Computed values

At the HSE06@PBE level, AlGaB4N6 (space group Pm) (1 + 1 superlattice) shows a calculated bandgap of 4.21 eV.
According to DFT-PBE, ScAlIn2N4 (space group P2/c) (2 + 2 superlattice) has a mean atomic volume of 11.5 Å^3/atom.